Simulation summary

* PuMgBa₂S₅ (space group Cmc2₁): r²SCAN+rVV10 absolute local spin moment on Pu including SOC 3.80 Bohr magnetons, spin contribution to the total magnetic moment with SOC 3.86 μB per formula unit
* FeCeBr₆ (space group P-31m): r²SCAN+U+rVV10 Ce 5d electron count per atom (filled states) 2.1, Ce 4f electron count per atom (filled states) 1.0, centre of gravity of the occupied Ce 4f states with respect to the top of the valence band -0.78 eV, Fe 3d electron count per atom (filled states) 6.2, centre of gravity of the occupied Fe 3d states with respect to the top of the valence band -3.67 eV, Br 4p electron count per atom (filled states) 5.3